First-principles data

With r2SCAN meta-GGA, we obtain for a (0001)-oriented CoAs2O6 surface (space group P-31m) an E_surf of 0.9 J/m^2.

Calculations on Tl2Ca3I8 (space group C2/m) with r²SCAN+rVV10 yield a D_calc of 4.49 g/cm3, an E_hull (compound itself excluded from the hull) of 40 meV atom⁻¹ and a cohesive energy Ec of 3.22 eV per atom.

With r2SCAN meta-GGA, we obtain for La4GeS3 (space group I4/mmm) a r2SCAN square-wire resistivity ρ (w = 8 nm, T = 300 K, any SOC correction included) of 44.4 μΩ-cm, a Drude relaxation time at room temperature (r2SCAN, with any spin-orbit correction) of 13.4 fs, a r2SCAN Ziman electron-phonon resistivity at 77 K, SOC-corrected where applicable of 3.96 μΩ-cm, a bare plasma frequency from the r2SCAN functional, after any correction for spin-orbit effects of 3.84 eV, a phonon-limited TCR at room temperature (r2SCAN, including any SOC correction) of 0.360 % per K and a ratio of the largest to the smallest principal resistivity of 1.19.

With r²SCAN+rVV10, we obtain for a (111)-oriented Ti2ON2 surface (space group P1) an E_surf of 1.5 J/m^2.

With r2SCAN meta-GGA, we obtain for Gd6FeBi2 (space group P-62m) a modulus of rigidity (G) of 30 GPa and a Young modulus of 76 GPa.

Calculations on La5Ru2 (space group C2/c) with r²SCAN with the coupling to phonons yield a γ (r2SCAN, with SOC correction if any) of 28.09 mJ/(mol K²).

With r2SCAN meta-GGA, we obtain for Hg4BeS5 (space group I-4) a heat of formation of -0.4 eV per atom.

Calculations on Cu2Al2Se3S (space group C2) with HSE06 hybrid DFT yield a calculated Eg^dir of 2.51 eV and a calculated Eg (with SOC) of 2.48 eV.